Computed values

At the r2SCAN with HSE06's shift level, non-crystalline Sb₁₇As₁₃Te₇₀ (remark: a learned potential made the glass; this method failed a lab check: Tauc gap, between like materials) shows a calculated Tauc gap of 0.584 eV.

According to r²SCAN, amorphous Sb19S43Se38 (remark: a learned potential made the glass) has a static dielectric constant of 13.2.

According to r²SCAN, non-crystalline Si₀.₆₁Al₀.₃₉O₁.₃₈₁N₀.₂₈₃ (remark: a learned potential made the glass) has a static dielectric constant of 6.24.

According to r2SCAN+rVV10, amorphous Hf55Y36Al9 oxide (remark: a learned potential made the glass) has a mass per unit volume of 7.527 g/cm3, a Young's modulus E of 132 GPa, an average cation CN of 6.29, an average bond length d_avg of 2.163 Å and a formation energy relative to the pure elements of -3.75 eV atom⁻¹.

According to r2SCAN+rVV10, non-crystalline Al₀.₄₃Hf₀.₂₉Zr₀.₂₈O₁.₅₇₉N₀.₁₃₇ (remark: a learned potential made the glass) has a mass per unit volume of 6.011 g/cm3, a Young's modulus E of 147 GPa, an average cation CN of 5.53, an average bond length d_avg of 2.015 Å and a formation energy relative to the pure elements of -3.31 eV atom⁻¹.

At the r2SCAN with HSE06's shift level, non-crystalline 50.3SnO₂–16.2In₂O₃–29.9ZnO–3.6Ga₂O₃ (mol%) (remark: a learned potential made the glass) shows a RI at 633 nm of 2.079.

At the r²SCAN level, non-crystalline Ge₄₄Sb₂₀Se₃₆ (remark: a learned potential made the glass) shows a static dielectric constant of 22.2.

According to r²SCAN, non-crystalline 52.6HfO₂–16.4La₂O₃–15.1Ta₂O₅–15.8SrO (mol%) (remark: a learned potential made the glass) has a static dielectric constant of 18.7.

At the r2SCAN+rVV10 level, amorphous Si68Al19Ge13 oxide (remark: a learned potential made the glass) shows a mass per unit volume of 2.510 g/cm3, a Young's modulus E of 69.4 GPa, an average cation CN of 3.99, an average bond length d_avg of 1.658 Å and a formation energy relative to the pure elements of -2.82 eV atom⁻¹.

According to r2SCAN with HSE06's shift, non-crystalline 59ZrO₂–34HfO₂–7BaO (mol%) (remark: a learned potential made the glass) has a calculated Tauc gap of 5.21 eV and a RI at 633 nm of 2.102.

According to r2SCAN with HSE06's shift, non-crystalline Ge₅₀S₃₀Se₂₀ (remark: a learned potential made the glass) has a RI at 1550 nm of 3.241.

According to r2SCAN with HSE06's shift, non-crystalline Si₀.₄Al₀.₃₁Hf₀.₂₉O₀.₇₃₈N₀.₇₃₈ (remark: a learned potential made the glass) has a calculated Tauc gap of 4.06 eV and a RI at 633 nm of 2.027.

At the r2SCAN+rVV10 level, amorphous Ta34Zr30Y20Sc16 oxide (remark: a learned potential made the glass) shows a mass per unit volume of 6.220 g/cm3, a Young's modulus E of 109 GPa, an average cation CN of 6.24, an average bond length d_avg of 2.118 Å and a formation energy relative to the pure elements of -3.49 eV atom⁻¹.

According to r2SCAN with HSE06's shift, non-crystalline 24.2Ta₂O₅–36MgO–32.3TiO₂–7.5HfO₂ (mol%) (remark: a learned potential made the glass) has a calculated Tauc gap of 4.53 eV and a RI at 633 nm of 2.083.

At the r2SCAN+rVV10 level, non-crystalline C₆₁Si₂₆N₁₃ (density 2.732 g/cm³) (remark: a learned potential made the glass) shows a Young's modulus E of 271 GPa, an average atomic coordination of 3.44, an average bond length d_avg of 1.680 Å, a formation energy relative to the pure elements of 0.168 eV atom⁻¹ and a mean normal stress (positive in compression) of 1.5 GPa.

At the r²SCAN level, non-crystalline 61Ta₂O₅–39La₂O₃ (mol%) (remark: a learned potential made the glass) shows a static dielectric constant of 21.4.